Calculated properties

[HSE] cubic indium(III) oxide, N_O-F_i associate, charge -1, spin 1/2, about C1 symmetry, nucleus: In with 5 O at 2.14 to 2.29 Å and 1 N at 2.18 Å, 2.18 Å from the atom with the most spin (remark: a lower, rearranged state exists; the isotropic part lacks core polarization): ¹¹⁵In isotropic hyperfine constant = -164 MHz, b(¹¹⁵In) (A∥ = a + 2b) = -3.44 MHz
[HSE] InGaZnO4 (IGZO) (P2/m), Al_Zn-V_In associate, Ga and Zn ordered in rows, charge -1, spin 1/2, on the In site with 6 O at a mean 2.19 Å, about Cs symmetry, nucleus: In with 6 O at 2.10 to 2.28 Å, 2.22 Å from the atom with the most spin, mean of 2 alike (remark: the isotropic part lacks core polarization): ¹¹⁵In isotropic hyperfine constant = -78.8 MHz, b(¹¹⁵In) (A∥ = a + 2b) = -2.14 MHz